amorphous Si3N4 with 4.3 NH2 and 4.3 NH per nm², reaction N-H* + Ru(EtCp)(dmpd) → N-Ru(EtCp)* + Hdmpd (Ru(EtCp)(dmpd) = (2,4-dimethylpentadienyl)(ethylcyclopentadienyl)ruthenium), 1.16 nm² cell, gas at 10 Pa by transition-state theory on HSE06-D3(BJ)//r2SCAN+rVV10 (remark: r2SCAN+rVV10 missed its lab check on sticking probabilities; crowded by its periodic images; its edge-sharing tetrahedra may be unusually reactive; one patch of a glass that a learned potential made; the saddle may be that of another motion; the slab has a lower form) => Arrhenius activation energy for reaction from the adsorbed state (250 °C) 1.30 eV, log10 k$_{fwd}$ (k$_{fwd}$ in s⁻¹, adsorbed reactant) at 250 °C 1.0, log10(k_−1/s⁻¹) for the reverse step at 250 °C 9.5, log10 of the site-normalised forward rate (s⁻¹) at 250 °C, reverse step neglected -3.6
clean TiN(100) surface, reaction Ru(tmm)(CO)3 → Ru(tmm)(CO)2* + CO* (Ru(tmm)(CO)3 = tricarbonyl(trimethylenemethane)ruthenium) at a full inhibitor layer of butanethiol (bound by BuSH → C4H9S* + ½ H2; 5.6 per nm²), less one molecule per cell,, 1.78 nm² cell, gas at 10 Pa by transition-state theory on r2SCAN+rVV10 (remark: not checked against measurements; a structure isn't fully relaxed; an upper limit; from a constrained structure, not a true saddle; the inhibitors move aside, over an unknown barrier; the reference layer relaxed to a lower form; the true top may be higher; with estimated vibrations) => Arrhenius activation energy for reaction from the adsorbed state (250 °C) 2.56 eV, log10 A (s⁻¹), reaction from the adsorbed state, 250 °C 11.3, log10 k$_{fwd}$ (k$_{fwd}$ in s⁻¹, adsorbed reactant) at 250 °C -13.4, log10 of the fraction of impinging molecules that react at 250 °C -27.7
bare Cu(111), reaction Ru(tmm)(CO)3 → Ru(tmm)(CO)2* + CO* (Ru(tmm)(CO)3 = tricarbonyl(trimethylenemethane)ruthenium) at a full inhibitor layer of pivalic acid (bound by tBuCOOH → C5H9O2* + ½ H2; 3.4 per nm²), less one molecule per cell,, 1.48 nm² cell, gas at 10 Pa by transition-state theory on rev-vdW-DF2//r2SCAN+rVV10 (remark: not checked against measurements; an unconfirmed saddle; the inhibitors move aside, over an unknown barrier; with estimated vibrations) => Arrhenius activation energy for reaction from the adsorbed state (250 °C) 0.47 eV, log10 k$_{fwd}$ (k$_{fwd}$ in s⁻¹, adsorbed reactant) at 250 °C 8.5, log10(k_−1/s⁻¹) for the reverse step at 250 °C 6.6, log10 of the site-normalised forward rate (s⁻¹) at 250 °C, reverse step neglected -1.4
amorphous Al$_2$O$_3$ with 7.2 OH/nm², reaction O-H* + MoCl5 → O-MoCl4* + HCl at a full inhibitor layer of CF3COOH (bound by CF3COOH + OH* → C2O2F3* + H2O; 3.6 per nm²), 1.11 nm² cell, gas at 10 Pa by transition-state theory on r2SCAN+rVV10 (remark: not checked against measurements; one patch of a glass that a learned potential made; the slab has a lower form; with estimated vibrations) => Arrhenius activation energy for reaction from the adsorbed state (400 °C) 2.07 eV, log10 A (s⁻¹), reaction from the adsorbed state, 400 °C 13.2, log10 k$_{fwd}$ (k$_{fwd}$ in s⁻¹, adsorbed reactant) at 400 °C -2.3, log10(k_−1/s⁻¹) for the reverse step at 400 °C 5.3, log10 of the fraction of impinging molecules that react at 400 °C -15.9
amorphous SiO$_2$ with 4.1 OH/nm², reaction [C4H9O3P]H* + Mo(NtBu)2(NMe2)2 → [C4H9O3P]Mo(NtBu)2(NMe2)* + HNMe2 (Mo(NtBu)2(NMe2)2 = bis(tert-butylimido)bis(dimethylamido)molybdenum) at a full inhibitor layer of butylphosphonic acid (bound by BuPO3H2 + OH* → PC4H10O3* + H2O; 3.4 per nm²), less one molecule per cell,, 1.45 nm² cell, gas at 10 Pa by transition-state theory on r2SCAN+rVV10 (remark: not checked against measurements; a lower path may exist; from a constrained structure, not a true saddle; one patch of a glass that a learned potential made; the slab has a lower form; the top may be a constrained point on the way into the layer; with estimated vibrations) => Arrhenius activation energy for reaction from the adsorbed state (250 °C) 0.41 eV, log10 A (s⁻¹), reaction from the adsorbed state, 250 °C 7.8, log10 k$_{fwd}$ (k$_{fwd}$ in s⁻¹, adsorbed reactant) at 250 °C 3.9, log10 of the fraction of impinging molecules that react at 250 °C -7.2
bare molybdenum(110), reaction Mo(C6H6)2 → C12H11Mo* + H* (by C-H scission) at a full inhibitor layer of butanethiol (bound by BuSH → C4H9S* + ½ H2; 5.9 per nm²), less one molecule per cell,, 1.54 nm² cell, gas at 10 Pa by transition-state theory on optB88-vdW//r2SCAN+rVV10 (remark: not checked against measurements; a spectator ligand has slipped on or left its metal; with estimated vibrations) => Arrhenius activation energy for reaction from the adsorbed state (250 °C) 3.05 eV, log10 k$_{fwd}$ (k$_{fwd}$ in s⁻¹, adsorbed reactant) at 250 °C -17.7, log10(k_−1/s⁻¹) for the reverse step at 250 °C 3.6
bare ruthenium(0001), reaction RuCpEt(CO)2 → Ru(C5H5)Et(CO)* + CO* (RuCpEt(CO)2 = dicarbonyl(cyclopentadienyl)(ethyl)ruthenium) at a full inhibitor layer of (dimethylamino)trimethylsilane (bound by SiMe3(NMe2) → SiC5H14N* + ½ H2; 1.9 per nm²), 1.57 nm² cell, gas at 10 Pa by transition-state theory on rev-vdW-DF2//r2SCAN+rVV10 (remark: not checked against measurements; from a constrained structure, not a true saddle; the inhibitors move aside, over an unknown barrier; the top may be a constrained point on the way into the layer; with estimated vibrations) => Arrhenius activation energy for reaction from the adsorbed state (250 °C) 0.57 eV, log10 k$_{fwd}$ (k$_{fwd}$ in s⁻¹, adsorbed reactant) at 250 °C 6.6, log10(k_−1/s⁻¹) for the reverse step at 250 °C -8.1, log10 of the fraction of impinging molecules that react at 250 °C -8.0
amorphous Ta2O5 with 4.7 OH per nm², reaction C6H6N* + H2O → aniline + OH* at a full inhibitor layer of aniline (bound by aniline + OH* → C6H6N* + H2O; 3.9 per nm²), 1.27 nm² cell, gas at 10 Pa by transition-state theory on rev-vdW-DF2//r2SCAN+rVV10 (remark: r2SCAN+rVV10 missed its lab check on layers' densities and losses; one patch of a glass that a learned potential made; the slab has a lower form) => Arrhenius activation energy for reaction from the adsorbed state (250 °C) 0.47 eV, log10 k$_{fwd}$ (k$_{fwd}$ in s⁻¹, adsorbed reactant) at 250 °C 7.8, log10(k_−1/s⁻¹) for the reverse step at 250 °C 4.6, Arrhenius activation energy for desorption of the gaseous product at 250 °C 1.08 eV, log10 of the desorption rate constant of the gaseous product in s⁻¹ at 250 °C 7.8, log10 of the fraction of impinging molecules that react at 250 °C -1.8
amorphous HfO$_2$ with 6.7 OH/nm², reaction O-H* + Hf(MeCp)2Me(OMe) → O-Hf(MeCp)2Me* + MeOH (Hf(MeCp)2Me(OMe) = methoxo(methyl)bis(methylcyclopentadienyl)hafnium) at a full inhibitor layer of trimethoxy(propyl)silane (bound by Si(nPr)(OMe)3 + H* → SiC5H13O2* + CH4O; 2.5 per nm²), less one molecule per cell,, 1.19 nm² cell, gas at 10 Pa by transition-state theory on HSE06-D3(BJ)//r2SCAN+rVV10 (remark: not checked against measurements; from a constrained structure, not a true saddle; one patch of a glass that a learned potential made; the products lie above the transition state; with estimated vibrations) => Arrhenius activation energy for reaction from the adsorbed state (250 °C) 1.77 eV, log10 k$_{fwd}$ (k$_{fwd}$ in s⁻¹, adsorbed reactant) at 250 °C -6.2, log10 of the fraction of impinging molecules that react at 250 °C -14.4
amorphous TiO$_2$ with 4.1 OH/nm², reaction O-H* + Ru(tmm)(CO)3 → O-Ru(CO)3(tmm·H)* (Ru(tmm)(CO)3 = tricarbonyl(trimethylenemethane)ruthenium) at a full inhibitor layer of bis(dimethylamino)dimethylsilane (bound by SiMe2(NMe2)2 + H* → SiC4H12N* + C2H7N; 2.0 per nm²), less one molecule per cell,, 1.46 nm² cell, gas at 10 Pa by transition-state theory on HSE06-D3(BJ)//r2SCAN+rVV10 (remark: not checked against measurements; one patch of a glass that a learned potential made; with estimated vibrations) => Arrhenius activation energy for reaction from the adsorbed state (250 °C) 1.24 eV, log10 k$_{fwd}$ (k$_{fwd}$ in s⁻¹, adsorbed reactant) at 250 °C 0.9, log10(k_−1/s⁻¹) for the reverse step at 250 °C 2.4, log10 of the site-normalised forward rate (s⁻¹) at 250 °C, reverse step neglected -5.1
native copper oxide modeled as Cu$_2$O(100) with 5.6 bridging OH nm⁻², reaction O-H* + Ru(tmm)(CO)3 → O-Ru(CO)3(tmm·H)* (Ru(tmm)(CO)3 = tricarbonyl(trimethylenemethane)ruthenium) at a full inhibitor layer of (dimethylamino)trimethylsilane (bound by SiMe3(NMe2) + H* → SiC3H9* + C2H7N; 2.8 per nm²), less one molecule per cell,, 1.43 nm² cell, gas at 10 Pa by transition-state theory on rev-vdW-DF2//r2SCAN+rVV10 (remark: not checked against measurements; with estimated vibrations) => Arrhenius activation energy for reaction from the adsorbed state (250 °C) 1.32 eV, log10 k$_{fwd}$ (k$_{fwd}$ in s⁻¹, adsorbed reactant) at 250 °C 0.1, log10(k_−1/s⁻¹) for the reverse step at 250 °C 8.4, log10 of the site-normalised forward rate (s⁻¹) at 250 °C, reverse step neglected -8.7
hydroxylated monoclinic ZrO$_2$($\bar{1}$11) with 4.5 bridging OH nm⁻², reaction O-H* + Ru(EtCp)2 → O-Ru(EtCp)* + EtCpH (Ru(EtCp)2 = bis(ethylcyclopentadienyl)ruthenium) at a full inhibitor layer of ethanol (bound by EtOH + OH* → C2H5O* + H2O; 4.5 per nm²), less one molecule per cell,, 1.33 nm² cell, gas at 10 Pa by transition-state theory on ωB97M-V//r2SCAN+rVV10 (remark: not checked against measurements; with estimated vibrations) => Arrhenius activation energy for reaction from the adsorbed state (250 °C) 2.73 eV, log10 k$_{fwd}$ (k$_{fwd}$ in s⁻¹, adsorbed reactant) at 250 °C -13.8, log10(k_−1/s⁻¹) for the reverse step at 250 °C 8.0, Arrhenius activation energy for desorption of the gaseous product at 250 °C 0.88 eV, log10 of the desorption rate constant of the gaseous product in s⁻¹ at 250 °C 11.4, log10 of the fraction of impinging molecules that react at 250 °C -23.0